DFT results

Formula; Space group; Method; Result
Zn-In-Ga compound Zn2InGa2; P4/mbm, tetragonal; DFT-r2SCAN; "mean Bader atomic volume of zinc 16.1 Å3; mean Bader atomic volume of indium 22.7 Å3; mean Bader atomic volume of gallium 18.6 Å3"
As1 Se1 Zr1; Immm, orthorhombic; DFT-r2SCAN; "mean Bader atomic volume of zirconium 13.5 Å3; mean Bader atomic volume of arsenic 23.5 Å3; mean Bader atomic volume of selenium 24.9 Å3"
titanium nickel phosphide TiNiP2; Pnma, orthorhombic; DFT-r2SCAN; "mean Bader atomic volume of titanium 9.1 Å3; mean Bader atomic volume of nickel 10.9 Å3; mean Bader atomic volume of phosphorus 16.4 Å3"
cobalt nickel germanide Co2NiGe; I4/mmm, tetragonal; DFT-r2SCAN; "mean Bader atomic volume of cobalt 10.6 Å3; mean Bader atomic volume of nickel 11.0 Å3; mean Bader atomic volume of germanium 13.2 Å3"
strontium lead fluoride Sr2PbF8; Cm, monoclinic; DFT-r2SCAN; "mean Bader atomic volume of strontium 16.2 Å3; mean Bader atomic volume of lead 12.3 Å3; mean Bader atomic volume of fluorine 13.2 Å3"
lanthanum yttrium oxide La2YO3; P-3m1, trigonal; DFT-r2SCAN; "mean Bader atomic volume of lanthanum 21.7 Å3; mean Bader atomic volume of yttrium 13.3 Å3; mean Bader atomic volume of oxygen 13.0 Å3"
As7 Ge1 Ti4; Pm, monoclinic; DFT-r2SCAN; "mean Bader atomic volume of titanium 10.1 Å3; mean Bader atomic volume of germanium 17.0 Å3; mean Bader atomic volume of arsenic 20.5 Å3"
Y4AuS2; Cmcm; DFT-r2SCAN; "mean Bader atomic volume of yttrium 17.9 Å3; mean Bader atomic volume of gold 41.5 Å3; mean Bader atomic volume of sulfur 27.3 Å3"
cesium niobium selenide Cs3Nb2Se11; P2_1/c, monoclinic; r²SCAN+rVV10; "mean Bader atomic volume of cesium 38.9 Å3; mean Bader atomic volume of niobium 13.4 Å3; mean Bader atomic volume of selenium 34.2 Å3"
LaPdPtSb2; P4/nmm; DFT-r2SCAN; "mean Bader atomic volume of lanthanum 23.3 Å3; mean Bader atomic volume of palladium 21.1 Å3; mean Bader atomic volume of platinum 24.9 Å3; mean Bader atomic volume of antimony 22.9 Å3"
Cu3Se2F2; P21/c; DFT-r2SCAN; "mean Bader atomic volume of copper 13.0 Å3; mean Bader atomic volume of selenium 26.5 Å3; mean Bader atomic volume of fluorine 13.6 Å3"
niobium indium carbide Nb2InC; R-3m, rhombohedral; DFT-r2SCAN; "mean Bader atomic volume of niobium 14.4 Å3; mean Bader atomic volume of indium 23.6 Å3; mean Bader atomic volume of carbon 11.3 Å3"
CaPdGa5; P4/mmm; DFT-r2SCAN; "mean Bader atomic volume of calcium 12.6 Å3; mean Bader atomic volume of palladium 20.1 Å3; mean Bader atomic volume of gallium 19.4 Å3"
C26H10N4S4; P-1, triclinic; r²SCAN+rVV10; "mean Bader atomic volume of carbon 9.8 Å3; mean Bader atomic volume of hydrogen 6.3 Å3; mean Bader atomic volume of nitrogen 22.4 Å3; mean Bader atomic volume of sulfur 24.1 Å3"
bismuth cadmium hafnium oxide Bi2CdHfO6; R3, rhombohedral; DFT-r2SCAN; "mean Bader atomic volume of bismuth 19.1 Å3; mean Bader atomic volume of cadmium 14.8 Å3; mean Bader atomic volume of hafnium 10.4 Å3; mean Bader atomic volume of oxygen 14.0 Å3"
cesium rhenium chloride CsReCl6; R-3, rhombohedral; r²SCAN+rVV10; "mean Bader atomic volume of cesium 35.3 Å3; mean Bader atomic volume of rhenium 12.4 Å3; mean Bader atomic volume of chlorine 28.0 Å3"